{"compound": "Sn2Cu2CeLa", "space_group": "P-6m2", "system": "(2,2) superlattice", "method": "DFT (PBE)", "largest spin moment on one atom [μB]": 0.657}
{"compound": "Cs2V2I3Br3", "space_group": "P-6m2", "system": "1 + 1 superlattice", "method": "DFT (PBEsol)", "largest spin moment on one atom [μB]": 2.478}
{"compound": "VTe2", "system": "2D sheet", "method": "WC", "largest spin moment on one atom [μB]": 0.995}
{"compound": "Al2IrCo", "space_group": "P4/mmm", "method": "TPSS", "remark": "doubtful", "largest spin moment on one atom [μB]": 0.387}